NaScNb(PO$_{4}$)$_{3}$ (space group R3c, rhombohedral); r²SCAN; mean Bader basin volume V$_{Bader}$ of Na: 9.7 Å³; mean Bader basin volume V$_{Bader}$ of Sc: 8.0 Å³; mean Bader basin volume V$_{Bader}$ of Nb: 9.1 Å³; mean Bader basin volume V$_{Bader}$ of P: 2.8 Å³; mean Bader basin volume V$_{Bader}$ of O: 16.9 Å³
La$_{12}$Co$_{6}$Sb (space group Im$\bar{3}$, cubic); r²SCAN; Fermi-level density of states: 0.65 per eV per atom
Ir$_{2}$ZnSi (space group Fm$\bar{3}$m, cubic); r²SCAN; D(E$_{F}$) with spin-orbit interaction: 0.31 per eV per atom; cohesive energy including spin-orbit coupling: 5.14 eV atom⁻¹
Hf$_{3}$Ni$_{4}$As$_{4}$ (space group I$\bar{4}$2m, tetragonal); r²SCAN; mean atomic volume: 17 Å^3/atom
NiRuF$_{6}$ (space group R$\bar{3}$, rhombohedral); r²SCAN+U; elastic stiffness constant C$_{15}$: 0.6 GPa
Ir(SH)Se (space group P3m1, trigonal), 193Ir Mössbauer parameters; r²SCAN+rVV10; δ(Ir) relative to metallic Ir: -0.58 mm/s
Ra$_{2}$Pt$_{3}$O$_{8}$ (space group C2/m, monoclinic); r²SCAN; mean atomic volume: 16 Å^3/atom
SrFeO$_{3}$ (space group C222$_{1}$, orthorhombic); r²SCAN+U shifted to the HSE06 gap; refractive index n$_{a}$ at 589 nm: 2.69; real part of the refractive index for E ∥ b at 589 nm: 1.76; refractive index n$_{c}$ at 589 nm: 3.56